Computed values

bare Ta(110), ordered monolayer of the phosphonic acid C10H6F17O3P (R-PO(OH)2 → RPO3H* + ½ H2, R = 1H,1H,2H,2H-perfluorodecyl), 2.61 molecules per nm², 1 per cell | r2SCAN+rVV10 on rev-vdW-DF2 geometries (remark: this kind of calculation missed its lab check; such changes were mostly too negative) | ΔΦ -1.14 eV
clean tungsten (110) surface, ordered monolayer of the alcohol C12H26O (R-OH → RO* + ½ H2, R = dodecyl), 4.72 molecules/nm², 1 per cell | optB88-vdW on rev-vdW-DF2 geometries (remark: this kind of calculation missed its lab check; such changes were mostly too negative; noisy by about 0.05 eV) | ΔΦ -2.36 eV
clean GaN(10-10) surface, ordered monolayer of the thiol C18H38S (R-SH → RS* + H*, R = octadecyl, H* on a surface anion), 3.04 molecules/nm², 1 per cell | rev-vdW-DF2 (remark: this kind of calculation missed its lab check; such changes were mostly too negative) | change in work function after coating, taken as the vacuum-level step with band bending neglected -0.22 eV
bare Cu2O(111), ordered monolayer of the thiol C11H24S (R-SH → RS* + H*, R = undecyl, H* on a surface anion), 4.84 molecules per nm², 3 per cell | BEEF-vdW on rev-vdW-DF2 geometries (remark: this kind of calculation missed its lab check; such changes were mostly too negative; a non-stoichiometric surface may be more stable; the molecules pull a cation off the surface, and may etch it) | change in work function after coating, taken as the vacuum-level step with band bending neglected -1.53 eV